Calculated properties

Crystal  System  Method  Result
bare Ge(111), with adatoms and rest atoms (2×2)  etch step CF3I(g) → CF3 (on 1 Ge) + I (on 1 Ge) (CF3I breaking its C-I bond), simulation cell of 1.66 nm²  r2SCAN+rVV10  zero-point energy correction to the barrier relative to the adsorbed reactant -0.02 eV; ZPE correction to the transition-state energy relative to the separated reactants -0.03 eV; zero-point vibrational energy (ZPVE) correction to the pre-reaction adsorption energy 0 eV; ZPE correction to the reaction energy (separated reactants → product) 0.02 eV
(101) surface of α-cristobalite SiO$_{2}$ with 4.9 Q³ silanols per nm²  reaction O-H* + SiHMe(OEt)2 → O-SiHMe(OEt)* + EtOH (first ligand exchange), in-plane supercell area of 1.63 nm²  r2SCAN+rVV10  ZPE correction to the activation energy relative to the adsorbed state -0.08 eV; zero-point energy correction to the transition-state energy relative to the separated reactants -0.06 eV; ΔZPE of adsorption prior to reaction 0.02 eV; zero-point energy correction to the reaction energy (separated reactants to separated products) 0.00 eV